| crystal | system | functional | result |
|---|---|---|---|
| the first intermediate in the aqueous cleavage of the Si-Si bond of SiH2-SiH2 in the ring SiH2(SiH2)4 (a cluster model of amorphous silicon) by HF2⁻ | 3 further explicit waters, etchant at 1 mol/L, associative path; at this point: adduct | B3LYP-D4/C-PCM | r(Si–Si_leaving) 2.339 Å; new Si–F bond length 1.900 Å; angle θ between the newly formed bond and the bond to the leaving group (LG) 94 degrees |
| first transition state in the aqueous cleavage of the Si-Si bond of SiH2(OH)-Si(OH)3 (a cluster model of silicon) by water | 3 further explicit waters, in pure water, associative path; at this point: Si-O forms and H transfer | B3LYP-D4/C-PCM | r(Si–Si_leaving) 2.351 Å; absolute value of the imaginary frequency 168 cm^-1; r(Si–O, forming) 1.793 Å; angle between the incoming and leaving groups at the reaction center 107 degrees |
| the first transition state in the aqueous oxidation of the Si-Si bond of Si(SiH3)2(OH)-SiH3 (a cluster model of silicon) by H2O2 | 1 further explicit water, etchant at 1 mol/L, multistep oxidation; at this point: Si-O forms and 2 H transfers | B3LYP-D4/C-PCM | r(Si–Si_leaving) 2.365 Å; absolute value of the imaginary frequency 240 cm^-1; r(Si–O, forming) 1.880 Å; angle between the incoming and leaving groups at the reaction center 86 degrees |
| second transition state in the aqueous cleavage of the Si-Si bond of Si(SiH3)F2-SiH3 (a cluster model of silicon) by HO2⁻ (keeping its O-O bond) | 3 further explicit waters, etchant at 1 mol/L, associative path; at this point: Si-O forms, Si-Si breaks and H transfer | B3LYP-D4/C-PCM | r(Si–Si_leaving) 3.433 Å; absolute value of the imaginary frequency 631 cm^-1; r(Si–O, forming) 2.668 Å; angle between the incoming and leaving groups at the reaction center 59 degrees |
| first transition state in the aqueous cleavage of the Si-Si bond of SiH2(OH)-Si(GeH3)3 (a cluster model of SiGe) by water | 3 further explicit waters, in pure water, direct path with no adduct; at this point: Si-O forms, Si-Si breaks and 2 H transfers | B3LYP-D4/C-PCM | r(Si–Si_leaving) 2.797 Å; absolute value of the imaginary frequency 33 cm^-1; r(Si–O, forming) 1.757 Å; angle between the incoming and leaving groups at the reaction center 169 degrees |
| second transition state in the aqueous oxidation of the Si-Si bond of Si(SiH3)2(OH)-SiH3 (a cluster model of silicon) by H2O2 | 6 further explicit waters, etchant at 1 mol/L, multistep oxidation; at this point: Si-O forms, Si-Si breaks, O-O breaks and 2 H transfers | B3LYP-D4/C-PCM | r(Si–Si_leaving) 2.495 Å; absolute value of the imaginary frequency 369 cm^-1 |
| second intermediate in the aqueous cleavage of the Si-Si bond of SiH(SiH3)(OH)-SiH3 (a cluster model of silicon) by water | 3 further explicit waters, in pure water, associative path; at this point: with the bond broken and a new group on the center | B3LYP-D4/C-PCM | r(Si–Si_leaving) 4.121 Å |